Calculated properties

r²SCAN+U predicts that Na7Ni3O10 (C2/m) has a V/N of 10.2 A^3/atom. r2SCAN gives RbBeVO4 (F-43m, no. 216) a V/N of 16.0 A^3/atom. r2SCAN gives Na5Ag2F8 (Cmmm, no. 65) (remark: the magnetic order is undecided) a largest atomic magnetic moment of 0.38 Bohr magnetons, a magnetization of 0.06 T, a Fermi-level spin polarization magnitude of 90 % and an energy of the lowest non-ferromagnetic order relative to the ferromagnetic state of 0.0 meV per magnetic atom. r2SCAN gives K5Au4O8F (P4/m) a crystal density of 6.56 g/cc, an energy above the lowest-energy combination of other phases of 40 meV per atom and an E_coh per atom of 3.40 eV per atom. PBEsol gives RbCd2Bi2 (I4/mmm, no. 139) an ωln of 3.6 meV, a clean-limit London penetration depth of 80 nm, a coherence length ξ of the defect-free superconductor of 325 nm, a spread of SC gap Δ(k) over the FS of 51 % and an electron–phonon coupling constant times mean square phonon energy of 26 meV². r2SCAN gives Sn (R-3m) (no spin) a crystal density of 4.79 g/cc, an E_coh per atom of 3.10 eV per atom and an electronic DOS g(EF) of 0.00 per eV per atom. As measured, Sn (I41/amd) has a cohesive energy of 293 kJ/mol (sublimation enthalpy). As measured, Sn (white tin, I41/amd) has a density of 7.29 g/cm³ (288 K). HSE06+D3 predicts that B3SeS4 (Pm) has a V/N of 20.7 A^3/atom. HSE06 gives TlMg2Br6 (P-1) a calculated minimum direct band gap of 2.31 eV.